DFT results

crystal & space group & functional & remark & mixing energy relative to LaLu$_5$Al$_2$O$_{12}$ and LaLu$_5$Sc$_2$O$_{12}$ in the Cm structure [meV/atom] \\
\hline
LaLu$_5$ScAlO$_{12}$ & #8 & r²SCAN & doubtful: the cell and its end members may not have kept one structure & 26.86 \\